Calculated properties

Calculations on a Ga atom (bonded to 5 O at 1.90 to 2.03 Å) in a-InGaO (In:Ga = 1:5) (melt-quench model no. 1, without defects) with HSE06 on r2SCAN geometries (remark: such values missed their lab check; a learned potential made the glass) yield a gallium-71 quadrupolar coupling C_Q of -21.8 MHz.